Computed values

A C atom (in C11H24HfN3; bonded to H, 2 C and Hf; one of 5 alike) of reacted HfCp(NMe2)3 (turned into C11H24HfN3 (with H from the slab, on O)) on a-SiO2 functionalized with OH at 4.1 groups/nm² (adsorbate coverage of 0.69 per nm²) was studied in r2SCAN ΔSCF on r2SCAN+rVV10 geometries (remark: not checked against measurements; one small patch, and a learned potential made the glass; the surface is metastable, as it has a lower form; other products may be lower), where its C 1s BE shift from gas-phase CpHf(NMe2)3 (reference atom: C bonded to H, 2 C and Hf) equals 0.23 eV, its initial-state part of the C 1s shift (relative to C bonded to H, 2 C and Hf in gaseous HfCp(NMe2)3) equals 0.75 eV and its final-state (screening) part of the C 1s shift (relative to C bonded to H, 2 C and Hf in gaseous HfCp(NMe2)3) equals -0.52 eV.